DFT results

- AsO5PdSr [C2/c]: DFT-r2SCAN number of 2p electrons per oxygen atom in filled states 5.0, normalized first moment of the occupied O 2p projected density of states about the VBM -2.98 eV
- Ho4Co3Ga16 [P4/mmm]: DFT-r2SCAN real part of the dielectric function at 633 nm 5.6, imaginary permittivity ε″ at 633 nm 31
- PSeYZr [R3m]: DFT-r2SCAN occupied Se 4p band centre relative to EF -4.55 eV
- CuLaNiY [Amm2]: DFT-r2SCAN real part of the dielectric function at 633 nm -3.4, imaginary permittivity ε″ at 633 nm 18
- Ge2MgRu2 [P4/mbm]: DFT-r2SCAN real part of the dielectric function at 633 nm 2.2, imaginary permittivity ε″ at 633 nm 13
- C2N4NaSc [Pbcn]: DFT-r2SCAN E_hull 0.0 meV per atom, cohesive energy (E_coh) 5.78 eV/atom, ρ 2.42 g/cc
- Ba4Cu3O9Sn [Pm-3n]: DFT-r2SCAN magnitude of the Cu spin magnetic moment with spin-orbit coupling 0.49 μ_B
- Nb2RuSi2 [C2/m]: DFT-r2SCAN mean Bader effective charge QB of Nb 1.09 e, mean Bader effective charge QB of Ru -1.34 e, mean Bader effective charge QB of Si -0.42 e
- SbScY [I4/mmm]: r²SCAN+rVV10 ρλ figure of merit along the worst transport axis 35.3 ×10⁻¹⁶ Ω m², spin polarization P of the electric current 22 %
- BaZn3Al2 [Cmcm]: DFT-r2SCAN interband imaginary permittivity ε″ at 3 eV 15, interband imaginary permittivity ε″ at 5 eV 4.2
- L21 AlMnPd2: DFT-r2SCAN interband imaginary permittivity ε″ at 3 eV 7.2, interband imaginary permittivity ε″ at 5 eV 9.0
- CuNi2Pd5 [I4/mmm]: DFT-r2SCAN mean Bader effective charge QB of Ni 0.36 e, mean Bader effective charge QB of Pd -0.20 e, mean Bader effective charge QB of Cu 0.28 e
- Mo2CoPt8 [C2/m]: DFT-r2SCAN volume 15.0 Å³ per atom
- Nb3C2 [Fddd]: DFT-r2SCAN ρλ figure of merit along the worst transport axis 27.1 ×10⁻¹⁶ Ω m²
- FeGeO6Sr2 [Fm-3m]: r²SCAN+U ratio of absorption cross-section to particle volume for a small sphere suspended in water at wavelengths of 400 to 700 nm 12 μm²/μm³, ratio of absorption cross-section to particle volume for a small sphere suspended in water at wavelengths of 700 to 1350 nm 22 μm²/μm³
- MnS4Zr2 [C2/m]: DFT-r2SCAN d ln M/d ln V 0.59, B 71.8 GPa